Computed values

Task: estimate the LDA (VWN) result for rhombohedral Mg-Pt-Ag compound Mg<sub>4</sub>Pt<sub>2</sub>Ag (R-3m, rhombohedral) (-2.4% isotropic strain within the (0001) plane).
Answer: density of states within about 0.2 eV of the Fermi level 0.358 states/eV per atom